Relaxed structures from a DFT study of these cases:
- cleavage on the (311) plane of C (Fd-3m)
- the (311) surface of C (Fd-3m); cut between atomic planes 0.80 Å apart

They can include metastable forms, forms that only their symmetry keeps from distorting, and reference structures, such as a clean host or a free molecule. Many lattices were held, and may come from another functional. Learned potentials proposed many of the starting structures, and made any amorphous part.

A slab (34 C atoms), relaxed in r2SCAN with the first 8 atoms held:
34
Lattice="2.5162 0 0 1.2581 4.1726 0 0 0 30.5" pbc="T T F"
C 1.258 3.414 13.492
C 1.258 1.897 13.76
C 2.516 1.517 14.565
C 0 0 14.833
C 2.516 3.793 15.638
C 2.516 2.276 15.906
C 1.258 1.897 16.711
C 1.258 0.379 16.979
C 1.258 3.076 6.493
C 2.516 2.398 6.924
C 2.516 0.619 7.279
C 1.258 0.381 8.117
C 2.516 3.041 8.431
C 1.258 2.649 9.203
C 1.258 1.141 9.46
C 2.516 0.76 10.268
C 1.258 3.418 10.546
C 2.516 3.036 11.347
C 2.516 1.518 11.612
C 1.258 1.139 12.418
C 2.516 3.794 12.688
C 1.258 4.172 17.783
C 1.258 2.655 18.053
C 2.516 2.275 18.859
C 2.516 0.757 19.124
C 1.258 0.376 19.926
C 2.516 3.034 20.204
C 1.258 2.652 21.011
C 1.258 1.144 21.268
C 2.516 0.752 22.041
C 1.258 3.412 22.354
C 2.516 3.174 23.192
C 2.516 1.395 23.547
C 1.258 0.717 23.978

A slab (34 C atoms, net moment 2 μB), relaxed in r2SCAN with the first 8 atoms held:
34
Lattice="2.5162 0 0 1.2581 4.1726 0 0 0 30.5" pbc="T T F"
C 1.258 3.414 13.492
C 1.258 1.897 13.76
C 2.516 1.517 14.565
C 0 0 14.833
C 2.516 3.793 15.638
C 2.516 2.276 15.906
C 1.258 1.897 16.711
C 1.258 0.379 16.979
C 1.258 3.139 6.467
C 2.516 2.441 6.955
C 2.516 0.625 7.272
C 1.258 0.383 8.117
C 2.516 3.034 8.426
C 1.258 2.652 9.206
C 1.258 1.142 9.459
C 2.516 0.759 10.266
C 1.258 3.416 10.546
C 2.516 3.036 11.348
C 2.516 1.518 11.612
C 1.258 1.138 12.417
C 2.516 3.794 12.688
C 1.258 4.172 17.783
C 1.258 2.655 18.054
C 2.516 2.275 18.86
C 2.516 0.757 19.123
C 1.258 0.377 19.926
C 2.516 3.034 20.205
C 1.258 2.651 21.012
C 1.258 1.141 21.265
C 2.516 0.759 22.046
C 1.258 3.41 22.354
C 2.516 3.168 23.2
C 2.516 1.352 23.516
C 1.258 0.655 24.004

A slab (34 C atoms), relaxed in r2SCAN with the first 10 atoms held:
34
Lattice="2.5162 0 0 1.2581 4.1726 0 0 0 29.9" pbc="T T F"
C 1.258 3.414 12.687
C 1.258 1.897 12.956
C 2.516 1.517 13.76
C 0 0 14.029
C 2.516 3.793 14.833
C 2.516 2.276 15.102
C 1.258 1.897 15.906
C 1.258 0.379 16.174
C 0 0 16.979
C 1.258 2.655 17.247
C 2.516 2.164 6.359
C 2.516 0.858 6.661
C 1.258 0.337 7.265
C 2.516 3.032 7.559
C 1.258 2.652 8.39
C 1.258 1.142 8.67
C 2.516 0.756 9.465
C 1.258 3.411 9.734
C 2.516 3.034 10.54
C 2.516 1.517 10.81
C 1.258 1.137 11.614
C 2.516 3.792 11.882
C 2.516 2.277 18.053
C 2.516 0.759 18.321
C 1.258 0.379 19.125
C 2.516 3.036 19.395
C 1.258 2.658 20.201
C 1.258 1.14 20.47
C 2.516 0.755 21.265
C 1.258 3.417 21.545
C 2.516 3.037 22.375
C 2.516 1.56 22.67
C 1.258 1.038 23.274
C 2.516 3.905 23.576

A slab (68 C atoms), relaxed in r2SCAN with the first 20 atoms held:
68
Lattice="1.2581 4.1726 0 -5.0324 0 0 0 0 29.9" pbc="T T F"
C -3.774 3.414 12.687
C -1.258 3.414 12.687
C -3.774 1.897 12.956
C -1.258 1.897 12.956
C -2.516 1.517 13.76
C 0 1.517 13.76
C -2.516 0 14.029
C 0 0 14.029
C -2.516 3.793 14.833
C 0 3.793 14.833
C -2.516 2.276 15.101
C 0 2.276 15.101
C -3.774 1.897 15.906
C -1.258 1.897 15.906
C -3.774 0.379 16.174
C -1.258 0.379 16.174
C -2.516 0 16.979
C 0 0 16.979
C -3.774 2.655 17.247
C -1.258 2.655 17.247
C -2.516 2.164 6.36
C 0 2.164 6.36
C -2.519 0.858 6.661
C -0.002 0.858 6.661
C -3.776 0.336 7.265
C -1.26 0.336 7.265
C -2.519 3.033 7.56
C -0.003 3.033 7.56
C -3.776 2.652 8.39
C -1.26 2.652 8.39
C -3.775 1.143 8.671
C -1.258 1.143 8.671
C -2.517 0.757 9.465
C 0 0.757 9.465
C -3.775 3.412 9.735
C -1.259 3.412 9.735
C -2.517 3.034 10.54
C -0.001 3.034 10.54
C -2.516 1.518 10.81
C 0 1.518 10.81
C -3.775 1.138 11.614
C -1.258 1.138 11.614
C -2.516 3.793 11.882
C 0 3.793 11.882
C -2.516 2.276 18.052
C 0 2.276 18.052
C -2.516 0.759 18.32
C 0 0.759 18.32
C -3.774 0.379 19.124
C -1.258 0.379 19.124
C -2.516 3.035 19.395
C 0.001 3.035 19.395
C -3.774 2.657 20.2
C -1.257 2.657 20.2
C -3.774 1.14 20.47
C -1.258 1.14 20.47
C -2.516 0.754 21.264
C 0 0.754 21.264
C -3.773 3.417 21.544
C -1.256 3.417 21.544
C -2.513 3.036 22.374
C 0.003 3.036 22.374
C -2.514 1.56 22.67
C 0.002 1.56 22.67
C -3.772 1.038 23.274
C -1.256 1.038 23.274
C -2.517 3.905 23.575
C 0 3.905 23.575

A slab (68 C atoms), relaxed in r2SCAN with the first 20 atoms held:
68
Lattice="2.5162 0 0 0 8.3453 0 0 0 29.9" pbc="T T F"
C 1.258 3.414 12.687
C 0 7.587 12.687
C 1.258 1.897 12.956
C 0 6.069 12.956
C 0 1.517 13.76
C 1.258 5.69 13.76
C 0 0 14.029
C 1.258 4.173 14.029
C 0 3.793 14.833
C 1.258 7.966 14.833
C 0 2.276 15.101
C 1.258 6.449 15.101
C 1.258 1.897 15.906
C 0 6.069 15.906
C 1.258 0.379 16.174
C 0 4.552 16.174
C 0 0 16.979
C 1.258 4.173 16.979
C 1.258 2.655 17.247
C 0 6.828 17.247
C 0 2.169 6.36
C 1.258 6.342 6.36
C 0 0.863 6.662
C 1.258 5.035 6.662
C 1.258 0.341 7.266
C 0 4.514 7.266
C 0 3.037 7.561
C 1.258 7.21 7.561
C 1.258 2.656 8.391
C 0 6.829 8.391
C 1.258 1.146 8.672
C 0 5.319 8.672
C 0 0.759 9.466
C 1.258 4.932 9.466
C 1.258 3.415 9.735
C 0 7.587 9.735
C 0 3.035 10.54
C 1.258 7.208 10.54
C 0 1.519 10.811
C 1.258 5.692 10.811
C 1.258 1.139 11.614
C 0 5.311 11.614
C 0 3.794 11.883
C 1.258 7.966 11.883
C 0 2.276 18.052
C 1.258 6.448 18.052
C 0 0.758 18.32
C 1.258 4.931 18.32
C 1.258 0.377 19.124
C 0 4.55 19.124
C 0 3.034 19.395
C 1.258 7.206 19.395
C 1.258 2.655 20.2
C 0 6.827 20.2
C 1.258 1.137 20.469
C 0 5.31 20.469
C 0 0.751 21.263
C 1.258 4.923 21.263
C 1.258 3.413 21.544
C 0 7.586 21.544
C 0 3.032 22.374
C 1.258 7.205 22.374
C 0 1.555 22.669
C 1.258 5.728 22.669
C 1.258 1.034 23.273
C 0 5.207 23.273
C 0 3.9 23.575
C 1.258 8.073 23.575

A slab (68 C atoms), relaxed in r2SCAN with the first 20 atoms held:
68
Lattice="2.5162 0 0 0 8.3453 0 0 0 31.5" pbc="T T F"
C 1.258 3.414 13.492
C 0 7.587 13.492
C 1.258 1.897 13.76
C 0 6.07 13.76
C 0 1.518 14.565
C 1.258 5.69 14.565
C 0 0 14.833
C 1.258 4.173 14.833
C 0 3.794 15.638
C 1.258 7.966 15.638
C 0 2.276 15.906
C 1.258 6.449 15.906
C 1.258 1.897 16.711
C 0 6.07 16.711
C 1.258 0.38 16.979
C 0 4.552 16.979
C 0 0 17.784
C 1.258 4.173 17.784
C 1.258 2.656 18.052
C 0 6.828 18.052
C 1.258 3.21 6.54
C 0 2.459 6.851
C 0 0.939 6.952
C 1.258 4.404 7.211
C 1.258 0.341 7.305
C 0 4.501 8.028
C 0 2.909 8.431
C 1.258 7.862 8.594
C 0 7.105 9.123
C 1.258 2.497 9.175
C 0 5.412 9.3
C 1.258 0.964 9.587
C 1.258 4.991 10.148
C 0 0.72 10.389
C 1.258 3.401 10.489
C 0 7.582 10.606
C 0 3.05 11.321
C 1.258 7.183 11.365
C 1.258 5.677 11.575
C 0 1.532 11.651
C 1.258 1.149 12.443
C 0 5.299 12.391
C 0 3.797 12.675
C 1.258 7.962 12.699
C 0 2.281 18.846
C 1.258 6.446 18.869
C 0 0.749 19.101
C 1.258 4.944 19.153
C 1.258 0.365 19.893
C 0 4.566 19.97
C 0 3.06 20.179
C 1.258 7.192 20.223
C 1.258 2.661 20.939
C 0 6.841 21.055
C 1.258 1.177 21.155
C 0 5.251 21.397
C 0 0.934 21.957
C 1.258 4.83 22.244
C 1.258 3.138 22.421
C 0 7.745 22.369
C 0 2.38 22.951
C 1.258 7.334 23.114
C 1.258 5.742 23.516
C 0 1.556 24.239
C 0 5.839 24.333
C 1.258 0.958 24.593
C 1.258 7.784 24.694
C 0 7.032 25.005

A slab (68 C atoms), relaxed in r2SCAN with the first 20 atoms held:
68
Lattice="1.2581 4.1726 0 -5.0324 0 0 0 0 29.9" pbc="T T F"
C -3.775 3.414 12.688
C -1.258 3.414 12.688
C -3.775 1.897 12.956
C -1.258 1.897 12.956
C -2.516 1.517 13.761
C 0 1.517 13.761
C -2.516 0 14.029
C 0 0 14.029
C -2.516 3.793 14.833
C 0 3.793 14.833
C -2.516 2.276 15.102
C 0 2.276 15.102
C -3.775 1.897 15.906
C -1.258 1.897 15.906
C -3.775 0.379 16.175
C -1.258 0.379 16.175
C -2.516 0 16.979
C 0 0 16.979
C -3.775 2.655 17.248
C -1.258 2.655 17.248
C -3.008 2.108 6.435
C 0.497 2.144 6.434
C -2.574 0.834 6.649
C 0.049 0.873 6.656
C -3.785 0.236 7.23
C -1.256 0.431 7.274
C 0.026 3.077 7.539
C -2.537 2.992 7.559
C -1.249 2.647 8.334
C -3.78 2.657 8.436
C -3.783 1.132 8.694
C -1.252 1.15 8.662
C -2.515 0.761 9.463
C -0.004 0.754 9.472
C -1.255 3.415 9.711
C -3.776 3.413 9.755
C -2.51 3.034 10.537
C -0.005 3.033 10.54
C -2.514 1.519 10.811
C -0.003 1.518 10.814
C -3.774 1.139 11.615
C -1.259 1.138 11.616
C -2.513 3.794 11.881
C -0.004 3.793 11.883
C -2.513 2.276 18.052
C -0.004 2.276 18.054
C -2.516 0.759 18.319
C -0.001 0.757 18.321
C -3.772 0.378 19.121
C -1.261 0.378 19.124
C -2.512 3.036 19.396
C -0.006 3.035 19.398
C -3.773 2.656 20.18
C -1.261 2.655 20.224
C -3.771 1.142 20.463
C -1.26 1.135 20.473
C 0.008 0.765 21.241
C -2.522 0.747 21.274
C -3.769 3.413 21.499
C -1.267 3.422 21.601
C -2.543 2.993 22.396
C 0.02 3.077 22.376
C -2.519 1.466 22.661
C 0.01 1.661 22.705
C -3.824 1.024 23.279
C -1.2 1.063 23.286
C -3.014 3.925 23.502
C 0.492 3.961 23.501
